Electrons in Ca3Ga3SbSi2O14 [P321] was studied in r2SCAN + SOC, where its Seebeck coefficient α for a doping density of 1e+18/cm³ at 600 K equals -485 μV/K, its Seebeck coefficient α for a doping density of 1e+19/cm³ at 600 K equals -289 μV/K and its Seebeck coefficient α for a doping density of 1e+20/cm³ at 600 K equals -118 μV/K.